- amorphous HfO2 with 6.7 OH per 100 Å² of surface, reaction O-H* + Hf(NMe2)4 → O-Hf(NMe2)3* + HNMe2 (Hf(NMe2)4 = tetrakis(dimethylamido)hafnium) at a full inhibitor layer of phenylphosphonic acid (bound by PhPO3H2 + OH* → PC6H5O3* + H* + H2O; 3.3 per nm²), less one molecule per cell,, supercell area 1.19 nm², p_gas = 10 Pa: transition-state theory on HSE06-D3(BJ)//r2SCAN+rVV10 (remark: not checked against measurements; one patch of a glass that a learned potential made; with estimated vibrations) log10 of the rate constant from the adsorbed state in s⁻¹ at 250 °C 4.9